ordered Sr0.5Ca0.5Mg2 in P63mc, hexagonal; DFT-PBEsol; enthalpy of mixing ΔH_mix from the P63/mmc end members SrMg2 and CaMg2 1.487 meV atom⁻¹
Sr3CaMg8 in P3m1; DFT-PBEsol; enthalpy of mixing ΔH_mix from the P63/mmc end members SrMg2 and CaMg2 2.145 meV atom⁻¹
ordered Sr0.25Ca0.75Mg2 in P3m1, trigonal; DFT-r2SCAN (remark: doubtful: it includes the strain energy of another functional's geometry); enthalpy of mixing ΔH_mix from the P63/mmc end members SrMg2 and CaMg2 3.253 meV atom⁻¹